Computed values

Compound & Symmetry & Case & Functional & Remark & Result \\
\hline
marcasite-type CuSe$_2$(010) surface & - & film thickness 9.2 Å & PBE & - & electron work function 5.0 eV \\
hexagonal SrCuSb & P6$_3$/mmc & point defect Se$_\text{Sb}$, 1 in every 8 substituted & r2SCAN & doubtful & density of states within about 0.4 eV of the Fermi energy 0.230 states/eV per atom \\